Calculated properties

crystal, symmetry, system, experimental value, functional, result
Li2AuBi, F-43m, external pressure of 7.5 GPa, "Li2AuBi (fcc, 16 atoms per cell, F-43m) at ambient pressure: a = 6.65 Å (sample contained a second phase, X-ray diffraction)", GGA-PBEsol, lattice constant a 6.461 Å; density 10.34 g/cm³; mean distance to the nearest neighbour 2.798 Å; shortest distance from Bi to its first shell of neighbours 2.798 Å; longest distance from Bi to its first shell of neighbours 2.798 Å; change in volume -9.908 %
VO2(R), -, (001)-plane biaxial strain: -1.2%, "unstrained VO2 (rutile, P42/mnm): a = 4.555, c = 2.851 Å; unstrained VO2 (tetragonal, P42/mnm): density 4.65 g/cm³ (theoretical density)", GGA-PBE, lattice constant a 4.531 Å; lattice constant c 2.864 Å; density 4.686 g/cm³; mean distance to the nearest neighbour 1.921 Å; shortest distance from O to its first shell of neighbours 1.921 Å; longest distance from O to its first shell of neighbours 1.922 Å
AuFeF4, I4/mcm, -, -, PBE+U, lattice constant a 4.919 Å; lattice constant c 12.43 Å
VMnNiSi, I-4m2, external pressure of 16 GPa, -, GGA-PBE, lattice constant a 3.941 Å; lattice constant c 5.572 Å; density 7.392 g/cm³; mean distance to the nearest neighbour 2.413 Å; mean distance from the Mn site to its 14 nearest neighbours 2.573 Å
sellaite (MgF2), -, -, "a = 4.61, c = 3.06 Å (sellaite, rutile type), density 3.148 g/cm³ (sellaite)", r²SCAN, lattice constant a 4.605 Å; lattice constant c 3.035 Å; density 3.215 g/cm³; mean distance to the nearest neighbour 1.972 Å; shortest distance from Mg to its first shell of neighbours 1.972 Å; longest distance from Mg to its first shell of neighbours 1.988 Å
Hf2TiCN2, P3m1, (11-20)-plane biaxial strain: +0.5%, -, GGA-PBE, lattice constant a 3.200 Å; lattice constant c 7.760 Å; density 10.78 g/cm³; mean distance to the nearest neighbour 2.219 Å; shortest distance from N to its first shell of neighbours 2.215 Å; longest distance from N to its first shell of neighbours 2.341 Å
Nb2CN, R-3m, uniaxial strain ∥ [0001]: -0.8%, -, GGA-PBE, lattice constant a 3.161 Å; lattice constant c 15.38 Å; density 7.930 g/cm³; mean distance to the nearest neighbour 2.204 Å; shortest distance from Nb to its first shell of neighbours 2.177 Å; longest distance from Nb to its first shell of neighbours 2.285 Å
Ni3SeO6, P21/c, -, -, PBE+U, lattice constant a 5.044 Å; lattice constant b 5.216 Å; lattice constant c 9.007 Å; β of the conventional cell 123.1 °